| Crystal | Space group | Case | Theory | Volume [Å³/atom] |
|---|---|---|---|---|
| RbKS5 | Cm | 1.5 GPa | r²SCAN+SOC | 27.4 |